## V6MoRu in #38
r2SCAN results
imaginary dielectric function ε2 (interband only) at 3 eV: 25
imaginary dielectric function ε2 (interband only) at 5 eV: 11

## Mg8Pt2Ga in #12
r2SCAN results
imaginary dielectric function ε2 (interband only) at 0.5 eV: 104
imaginary dielectric function ε2 (interband only) at 0.75 eV: 69
imaginary dielectric function ε2 (interband only) at 1 eV: 48
imaginary dielectric function ε2 (interband only) at 1.25 eV: 32
imaginary dielectric function ε2 (interband only) at 1.5 eV: 26
imaginary dielectric function ε2 (interband only) at 2 eV: 19

## Sc6RhGa5 in #65
r2SCAN results
imaginary dielectric function ε2 (interband only) at 3 eV: 15
imaginary dielectric function ε2 (interband only) at 5 eV: 8.7

## YPt2Zn2 in I4/mmm
r2SCAN results
imaginary dielectric function ε2 (interband only) at 3 eV: 10
imaginary dielectric function ε2 (interband only) at 5 eV: 6.8

## Ni2PdSn4 in #166
r2SCAN results
imaginary dielectric function ε2 (interband only) at 3 eV: 14
imaginary dielectric function ε2 (interband only) at 5 eV: 7.8

## La6AsS5 in #12
r2SCAN+rVV10 results
imaginary dielectric function ε2 (interband only) at 3 eV: 3.8
imaginary dielectric function ε2 (interband only) at 5 eV: 3.9

## CrHfN2 in I41/amd
r2SCAN results
imaginary dielectric function ε2 (interband only) at 0.5 eV: 2.8
imaginary dielectric function ε2 (interband only) at 0.75 eV: 21
imaginary dielectric function ε2 (interband only) at 1 eV: 13
imaginary dielectric function ε2 (interband only) at 1.25 eV: 8.2
imaginary dielectric function ε2 (interband only) at 1.5 eV: 4.9
imaginary dielectric function ε2 (interband only) at 2 eV: 2.9

## La2Rh2Zn15 in #166
r2SCAN results
imaginary dielectric function ε2 (interband only) at 0.5 eV: 116
imaginary dielectric function ε2 (interband only) at 0.75 eV: 90
imaginary dielectric function ε2 (interband only) at 1 eV: 55
imaginary dielectric function ε2 (interband only) at 1.25 eV: 36
imaginary dielectric function ε2 (interband only) at 1.5 eV: 27
imaginary dielectric function ε2 (interband only) at 2 eV: 18

## La4AsPSe2 in #10
r2SCAN+rVV10 results
imaginary dielectric function ε2 (interband only) at 3 eV: 4.9
imaginary dielectric function ε2 (interband only) at 5 eV: 7.9

## Y5CSe4 in #87
r2SCAN results
imaginary dielectric function ε2 (interband only) at 3 eV: 4.0
imaginary dielectric function ε2 (interband only) at 5 eV: 7.7

## Ba2PtAuZn in #11
r2SCAN results
imaginary dielectric function ε2 (interband only) at 0.5 eV: 46
imaginary dielectric function ε2 (interband only) at 0.75 eV: 35
imaginary dielectric function ε2 (interband only) at 1 eV: 29
imaginary dielectric function ε2 (interband only) at 1.25 eV: 19
imaginary dielectric function ε2 (interband only) at 1.5 eV: 18
imaginary dielectric function ε2 (interband only) at 2 eV: 11

## MgHfZn3 in #63
r2SCAN results
imaginary dielectric function ε2 (interband only) at 0.5 eV: 83
imaginary dielectric function ε2 (interband only) at 0.75 eV: 47
imaginary dielectric function ε2 (interband only) at 1 eV: 36
imaginary dielectric function ε2 (interband only) at 1.25 eV: 34
imaginary dielectric function ε2 (interband only) at 1.5 eV: 29
imaginary dielectric function ε2 (interband only) at 2 eV: 23